Simulation summary

amorphous oxide with a metal composition of In:Ga:Zn = 1:4:1, O atom (bonded to 2 In, 1 Ga and 1 Zn; to 1 In, 1 Ga and 1 Zn without the defect; 3.78 Å from the defect) at an O vacancy holding one H (charge -1; as H on metal; the missing O was bonded to 1 In and 2 Ga; nearest metals In at 1.7 Å, Ga at 1.9 Å, Ga at 1.9 Å, Ga at 3.2 Å and Ga at 3.6 Å); HSE06 on r2SCAN geometries (remark: such values missed their lab check; a learned potential made the glass; metals trap two of the electrons, and in HSE06 such forms are almost never as stable as charge +1); ¹⁷O quadrupole coupling constant (C_Q): -3.15 MHz
amorphous oxide with a metal composition of In:Ga:Zn = 2:3:1, O atom (bonded to 2 In and 1 Ga at 1.87 to 2.11 Å), pristine, quenched model 6; r²SCAN (remark: such values missed their lab check; a learned potential made the glass); ¹⁷O quadrupole coupling constant (C_Q): 4.35 MHz; quadrupolar asymmetry parameter η_Q: 0.57